Formula & System & Theory & Shortest Si-O distance (center to ligand) [Å] & Longest Si-O distance (center to ligand) [Å] & Smallest O-Si-O angle [degrees] & Largest O-Si-O angle [degrees] \\
\hline
gaseous Si(OMe)2(OEt)⁻ & singlet, anion of: ethoxodimethoxosilicon & ωB97X-D3(BJ) & 1.723 & 1.756 & 94 & 101 \\
gaseous Si(OMe)2(OtBu) & name: (tert-butoxo)dimethoxosilicon & ωB97X-D3(BJ) & 1.635 & 1.646 & 107 & 110 \\